DFT results

Task: estimate the r2SCAN result for Cs2NpNb3O12 in R-3m.
Answer: hole effective mass in the ab plane 2.9 m0 and hole mass parallel to the c-axis 2.8 m0

Task: estimate the r2SCAN+rVV10 result for C14H18BrNO4S in P21.
Answer: hole eff. mass (3° from [101]) 34 m0

Task: estimate the r2SCAN+rVV10 result for C26H34N2O4S4 in P-1.
Answer: mh* (2° from a) 0.94 m0 and hole effective mass mh* at 2° from the b* axis 1.5 m0

Task: estimate the r2SCAN+rVV10 result for BiZrCl2 in P-1.
Answer: mh* (2° from a) 0.38 m0, hole effective mass mh* at 3° from the b* axis 2.2 m0 and m* of holes at 11° from the c-axis 7.2 m0

Q: What does r2SCAN+U give for Na2Mn3Cl8 in C2/m?
A: The m* of holes at 7° from the c-axis is 7.6 m0, the hole mass 7° off the bc-plane normal is 23 m0 and the effective mass of holes in the b direction is 30 m0.

Q: What does r2SCAN+rVV10 give for C2P4O4S4F4 in P2/c?
A: The hole mass 3° off the bc-plane normal is 1.5 m0, the effective mass of holes in the b direction is 1.8 m0 and the m* of holes at 3° from the c-axis is 3.0 m0.

Q: What does r2SCAN+rVV10 give for C2H10Cl2N2O in P21/c?
A: The hole mass parallel to the c-axis is 2.6 m0 and the effective mass of holes in the b direction is 7.1 m0.

Q: What does r2SCAN give for Rb3Li2HgF9 in P-3m1?
A: The hole effective mass in the ab plane is 4.1 m0.

Task: estimate the r2SCAN+rVV10 result for Ba3VBS7 in Pnma.
Answer: effective mass of holes in the b direction 0.46 m0, a-axis hole effective mass 11 m0 and hole mass parallel to the c-axis 11 m0

Task: estimate the r2SCAN result for AgCuGaF6 in C2/c.
Answer: hole eff. mass (8° from [10−1]) 3.8 m0, effective mass of holes in the b direction 6.2 m0 and hole eff. mass (26° from [101]) 33 m0

Q: What does r2SCAN give for CsCaP3O9 in Pnma?
A: The effective mass of holes in the b direction is 2.2 m0.

Task: estimate the r2SCAN result for Ba3Be2[B4O9(OH)](BO3) in Cm.
Answer: effective mass of holes in the b direction 2.6 m0, hole eff. mass (3° from [10−1]) 3.4 m0 and hole eff. mass (13° from [101]) 6.4 m0

Task: estimate the r2SCAN+rVV10 result for C16H11MnN4O3 in P-1.
Answer: mh* (16° from b) 11 m0 and hole mass 19° off the bc-plane normal 23 m0

Task: estimate the r2SCAN+U result for MgNiP2O7 in P21/c.
Answer: hole mass parallel to the c-axis 7.0 m0 and effective mass of holes in the b direction 7.1 m0

Task: estimate the r2SCAN+rVV10 result for Cu2SO4 (copper(I) sulfate) in Fddd.
Answer: a-axis hole effective mass 2.4 m0, effective mass of holes in the b direction 4.1 m0 and hole mass parallel to the c-axis 4.9 m0

Q: What does r2SCAN give for CsAs3O8 in C2/c?
A: The hole eff. mass (9° from [10−1]) is 2.0 m0, the effective mass of holes in the b direction is 4.6 m0 and the hole eff. mass (2° from [101]) is 5.4 m0.

Task: estimate the r2SCAN+U result for Ni15O16 in R-3m.
Answer: hole effective mass in the ab plane 1.3 m0 and hole mass parallel to the c-axis 1.9 m0

Q: What does r2SCAN+rVV10 give for K2AuBr7 in I4/mmm?
A: The hole effective mass in the ab plane is 2.3 m0 and the hole mass parallel to the c-axis is 0.15 m0.

Q: What does r2SCAN+rVV10 give for Ag2Pb3Br8 in C2/m?
A: The effective mass of holes in the b direction is 1.3 m0, the hole effective mass at 12° from the c* axis is 1.8 m0 and the mh* (12° from a) is 2.5 m0.

Q: What does r2SCAN+rVV10 give for C17H12F3NO2 in P-1?
A: The hole effective mass along [011] is 2.1 m0 and the hole eff. mass (19° from [1−11]) is 32 m0.

Q: What does r2SCAN give for BiCuO3 in P21/c?
A: The hole mass 2° off the bc-plane normal is 0.85 m0, the m* of holes at 2° from the c-axis is 2.4 m0 and the effective mass of holes in the b direction is 3.4 m0.

Task: estimate the r2SCAN+rVV10 result for Cs2HfCl5F in I4mm.
Answer: hole effective mass in the ab plane 1.8 m0 and hole mass parallel to the c-axis 7.9 m0

Q: What does r2SCAN+U give for Ca2MnPtO6 in C2/m?
A: The effective mass of holes in the b direction is 1.7 m0, the m* of holes at 4° from the c-axis is 2.5 m0 and the hole mass 4° off the bc-plane normal is 5.8 m0.

Task: estimate the r2SCAN+rVV10 result for C2H9N4O4P in Cc.
Answer: effective mass of holes in the b direction 4.3 m0 and a-axis hole effective mass 10 m0

Q: What does r2SCAN give for Na2PdSnF8 in P-1?
A: The m* of holes at 5° from the c-axis is 8.6 m0, the mh* (11° from a) is 20 m0 and the hole effective mass mh* at 9° from the b* axis is 26 m0.

Q: What does r2SCAN+U give for Li2MnIrO6 in C2?
A: The a-axis hole effective mass is 2.2 m0, the effective mass of holes in the b direction is 3.6 m0 and the hole effective mass mh* normal to the (001) plane is 46 m0.

Q: What does r2SCAN give for SnIrSe in P21/c?
A: The hole effective mass at 4° from the c* axis is 0.29 m0, the mh* (4° from a) is 0.46 m0 and the effective mass of holes in the b direction is 0.49 m0.

Task: estimate the r2SCAN result for AgCuF4 in C2/c.
Answer: hole effective mass at 6° from the c* axis 4.1 m0, mh* (6° from a) 9.0 m0 and effective mass of holes in the b direction 10 m0

Q: What does r2SCAN give for SrYAgSe2S in Cmcm?
A: The a-axis hole effective mass is 0.53 m0, the effective mass of holes in the b direction is 1.0 m0 and the hole mass parallel to the c-axis is 1.2 m0.

Q: What does r2SCAN+rVV10 give for PbTm2Se4 in Pnma?
A: The hole mass parallel to the c-axis is 0.63 m0, the a-axis hole effective mass is 1.1 m0 and the effective mass of holes in the b direction is 2.1 m0.

Task: estimate the r2SCAN result for K(O2)4 in P1.
Answer: mh* (14° from b) 5.6 m0 and m* of holes at 8° from the c-axis 21 m0

Q: What does r2SCAN+rVV10 give for C10H24Br3HgN in P-1?
A: The hole eff. mass (11° from [101]) is 0.74 m0 and the hole eff. mass (12° from [10−1]) is 4.0 m0.